With r²SCAN on PBEsol geometries, we obtain for random substitution of tantalum by aluminum in cubic tantalum carbide (TaC) [Fm$\bar{3}$m, #225] (Ta-site fraction 12%, overall site fraction 5.8/100) a density of states at the Fermi level of 0.26 states/(eV atom). With PBEsol, we obtain for a-Cu$_{80}$C$_{20}$ (generated by melt quenching) (remark: some light atoms bonded to each other; not fully relaxed; a learned potential made the glass) a density of states at the Fermi level of 0.27 states/(eV atom).